With PBEsol, we obtain for Zn-site Sb in rhombohedral ZnInGaO₄ (space group R3m) (ordered structure, charge state +2, 1 unpaired electron) (remark: its small supercell probably lowers the symmetry) an on-site force constant of Sb along the softest direction of 23.3 eV/Å², an intermediate principal on-site spring constant k_mid of antimony of 25.3 eV/Å² and an on-site force constant of Sb along the stiffest direction of 25.6 eV/Å².